Calculated properties

[r²SCAN] B3LaO6 (P63, hexagonal): E_f = -2.85 eV/atom
[strained cells' levels (r2SCAN, without spin-orbit coupling)] BaNiO2 (Cmcm, orthorhombic), temperature: 600, bands: hse06, carriers: holes, doping: 19: hole deformation potential Ξh = 3.5 eV
[HSE] AsInO6Si (P-31c, trigonal): calculated smallest valence-to-conduction band separation at the same k-point = 4.98 eV, calculated band gap with SOC = 4.77 eV, theoretical density = 5.85 g/cm3, E_hull (compound itself excluded from the hull) = 35 meV/atom
[r²SCAN] Ag2CuTaTe4 (P-42m, tetragonal), temperature: 300: highest principal lattice thermal conductivity (LTC) at room temperature from an r2SCAN phonon BTE calculation = 3.20 W m⁻¹ K⁻¹, lattice contribution to the thermal conductivity at room temperature (directional average, single isotope per element, r2SCAN + BTE) = 2.65 W m⁻¹ K⁻¹, relative weight of four-phonon processes in the scattering of heat-conducting phonons at room temperature (r2SCAN Boltzmann transport) = 16.7 %, cutoff MFP giving half of the total lattice thermal conductivity at room temperature by the BTE with the r2SCAN meta-GGA = 115.1 nm, BTE-calculated LTC along the a axis at room temperature using r2SCAN = 2.35 W m⁻¹ K⁻¹, lattice thermal cond. κ_latt ∥ b (T = 300 K, r2SCAN, Boltzmann eq.) = 2.35 W m⁻¹ K⁻¹
[r2SCAN+rVV10] HgPtZn (Pmmm, orthorhombic): E_f = -0.26 eV/atom
[r2SCAN+rVV10] BeMgS2 (I-42d, tetragonal): theoretical density = 2.25 g/cm3, E_hull (compound itself excluded from the hull) = 76 meV/atom, cohesive energy of the solid = 4.36 eV/atom
[HSE] Al4As2S3 (Pna21, orthorhombic): calculated energy gap = 3.43 eV
[HSE06+D3] AlS (R-3m, rhombohedral): magnetization M = 0.00 μB/atom
[Boltzmann equation in PET-MAD, on a structure that the potential relaxed and DFT didn't] Ga3O9Sc2Y (P63cm, hexagonal), temperature: 300: off-diagonal share of the lattice thermal conductivity at room temperature in an MLIP-based BTE calculation = 5.99 %, τ_4ph⁻¹/τ_tot⁻¹ for heat-carrying phonons at room temperature (machine-learned potential, Boltzmann equation) = 4.0 %, Λ50 at room temperature (phonon BTE, MLIP) = 61.6 nm, BTE-calculated a-axis lattice thermal conductivity κL at room temperature using a machine learning potential (MLP) = 9.19 W m⁻¹ K⁻¹, κL along b at room temperature (BTE, MLIP) = 9.19 W m⁻¹ K⁻¹, lattice thermal conductivity along the c axis at room temperature (BTE, MLIP) = 11.27 W m⁻¹ K⁻¹
[r²SCAN] skutterudite Co2Se3Sn3: magnetization M = 0.00 μB/atom
[DD-r2SCANH] CaO11V4 (C2/m, monoclinic): calculated energy gap = 4.94 eV
[HSE] PdRb2Te (Cmcm, orthorhombic): calculated energy gap = 1.69 eV
[r2SCAN+U with the gap of HSE06, with independent particles] zircon O4ScV: Im(ñ) of the film at 193 nm = 1.04, n_film(193 nm) = 2.53
[r²SCAN] Mg3N4W (Pmn21, orthorhombic): ε_inf = 4.57, lowest optical phonon frequency ω_opt(Γ) = 124 cm-1, ω_max(Γ) with LO–TO splitting = 917 cm-1
[r²SCAN] C2SeTi3 (P-3m1, trigonal): cell volume per atom = 12.4 Å^3/atom
[r²SCAN] MnPt2Si2Ti (Pmn21, orthorhombic): shear modulus G = 72 GPa, Young's modulus of elasticity = 190 GPa